DFT results

(10-1) CrCo3As4 surface (space group #6) by r2SCAN meta-GGA -> γ_surf 1.1 J/m^2
Bi2MnSe4 (space group C2/m), (31-2) surface by r2SCAN meta-GGA -> γ_surf 0.3 J/m^2
(100) ZrIn surface (space group #123) by r2SCAN meta-GGA -> γ_surf 1.5 J/m^2
(211) Ti2ReB2 surface (space group #127) by r2SCAN meta-GGA -> γ_surf 3.5 J/m^2
WMo (space group Cmmm), (111) surface by r2SCAN meta-GGA -> γ_surf 3.3 J/m^2
Mn2Pd3 (space group I4/mmm), (001) surface by r2SCAN meta-GGA -> γ_surf 1.4 J/m^2
(332) Nb8Os surface (space group #139) by r2SCAN meta-GGA -> γ_surf 2.7 J/m^2
(0001) Pb9(ClO4)2F16 surface (space group #148) by r2SCAN+rVV10 -> γ_surf 0.3 J/m^2
(116) CaZnBi2 surface (space group #139) by r2SCAN meta-GGA -> γ_surf 0.4 J/m^2
(121) ScCrO3 surface (space group #62) by r2SCAN meta-GGA -> γ_surf 1.6 J/m^2
(101) Ag3Pb2Cl7 surface (space group #8) by r2SCAN+rVV10 -> γ_surf 0.4 J/m^2
(010) Ca2Au3Ga2 surface (space group #63) by DFT (PBEsol) -> γ_surf 0.9 J/m^2
(100) LaNi2In2 surface (space group #12), no spin by r2SCAN meta-GGA -> γ_surf 1.0 J/m^2
Hf2Cd (space group I4/mmm), (107) surface by r2SCAN meta-GGA -> γ_surf 1.7 J/m^2
(100) R-Nb2O5 surface (space group #12) by r2SCAN meta-GGA -> γ_surf 0.8 J/m^2
(001) Th3OsTe2 surface (space group #12) by r2SCAN meta-GGA -> γ_surf 0.8 J/m^2